DFT results

1. a free-standing (111) film of 5 cation layers cut from cubic P-43m ZrO2, at -4.5% biaxial strain, bare, held to its symmetry: r²SCAN+rVV10 (remark: not checked against measurements) parent-crystal energy at the film's strain, referenced to the bulk monoclinic P21/c phase at zero strain 199.1 meV per cation